First-principles data

Formula & Symmetry & Method & Remark & Result & measured \\
\hline
Cs$_3$Tl$_3$Bi$_2$ & Cmcm & PBE & - & formation enthalpy -0.29 eV atom⁻¹ & - \\
BaCoF$_4$ & I4$_1$/a & PBE+U & - & ρ 4.33 g/cc & BaCoF4 (Cmc21): density = 4.98 g/cm³ (single crystal) \\
ScNbIn$_2$ & P4/mmm & r2SCAN & - & cell volume per atom 20.6 Å³ per atom & - \\
GdCu$_4$Ag & F$\bar{4}$3m & r2SCAN & the magnetic order is undecided & total magnetic moment per atom 0.00 Bohr magnetons per atom & - \\
Ca$_2$Pd$_2$Ga & C2/c & r²SCAN+rVV10 & - & total magnetic moment per atom 0.00 Bohr magnetons per atom & - \\
AsCl9 & P-1 & r²SCAN+D4 & - & total magnetic moment per atom 0.00 Bohr magnetons per atom & - \\
L11 silver antimony ditelluride & - & HSEsol & - & formation enthalpy -0.11 eV atom⁻¹ & AgSbTe2 (Fm-3m): formation enthalpy = -44.5 kJ/mol (298 K, EMF) \\
Fe10B3 & C2/c & r2SCAN & - & theoretical E$_{gap}$ 0.00 eV & - \\